| Formula | Space group | Case | Theory | Remark | E_surf [J m-2] | lab value |
|---|---|---|---|---|---|---|
| Na6GaGe2 | C2/m | (001) facet | r2SCAN+rVV10 | perhaps lowered by a distortion | 0.20 | - |
| Pb3O2Se | Cmcm | (130) facet | r2SCAN+rVV10 | - | 0.35 | - |
| CaCuCd2 | Cmcm | (130) facet | r²SCAN | - | 0.83 | - |
| La2Ag3Zn | Cm | (20-1) facet | r²SCAN | - | 0.85 | - |
| Ca5Ir6O18 | Im-3 | (110) facet | r²SCAN | perhaps lowered by a distortion | 0.85 | - |
| BaGd2O4 | Pnma | (302) facet | r²SCAN | - | 1.04 | - |
| AlB2-type YB2 | P6/mmm | (10-11) facet | r²SCAN | - | 1.80 | - |
| ZnBe2Se3 | Cc | (010) facet | r2SCAN+rVV10 | - | 0.64 | - |
| double perovskite La2CoIrO6 | - | (10-2) facet | r²SCAN | - | 1.38 | - |
| Ag2SiO3 | P212121 | (010) surface | r²SCAN | - | 0.81 | - |
| MnFe3Si4 | R3 | (0001) surface | r²SCAN | - | 2.13 | - |
| Fe4AlGe | F-43m | (211) facet | r²SCAN | - | 1.23 | - |
| GaSb-I | - | (110) facet | r²SCAN | - | 0.57 | - |
| Zn2GeSiN4 | P21 | (100) surface | r²SCAN | - | 2.01 | - |
| CaHfN2 | R-3m | (10-14) surface | r²SCAN | - | 1.12 | - |
| RbCO2N3 | Pm | (11-1) facet | r²SCAN | - | 0.09 | - |
| CsLaZnTe3 | Cmcm | (130) facet | r2SCAN+rVV10 | - | 0.33 | - |
| Mn5Ga2Si | Cmcm | (110) facet | r²SCAN | - | 1.64 | - |
| Mg3SnO | Pm-3m | (111) facet | r²SCAN | - | 0.80 | - |
| BaSrNbSiO6 | F-43m | (331) facet | GGA-PBEsol | - | 0.82 | - |
| B4 MgO | - | (10-10) facet | r²SCAN | - | 1.49 | MgO (Fm-3m): mean surface energy = 1.2 J/m² (approximate experimental value) |
| CuInTeS | I2_12_12_1 | (011) facet | r2SCAN+rVV10 | - | 0.49 | - |
| ilmenite-type CuVO3 | R-3 | (10-11) facet | r2SCAN+U | - | 0.72 | - |
| SrPbO2 | C2/c | (11-2) facet | r²SCAN | - | 0.45 | - |
| NaAlO2 | Pna21 | (100) surface | r²SCAN | - | 1.42 | - |
| Ta3N | P6_322 | (10-11) facet | r²SCAN | - | 2.73 | - |
| Sr4GaON3 | Pbca | (010) surface | r²SCAN | - | 0.61 | - |
| Sc5Ga3 | C2/m | (11-1) surface | r²SCAN | - | 1.49 | - |
| Cu3InTe4 | P-4m2 | (001) surface | r2SCAN+rVV10 | - | 0.46 | - |
| TbNi2Ir3 | P6/mmm | (10-10) surface, no spin | r²SCAN | - | 2.38 | - |
| TaMn3 | Fm-3m | (110) facet | r²SCAN | - | 1.89 | - |
| W3B2 | P4/mbm | (211) facet | r²SCAN | - | 2.86 | - |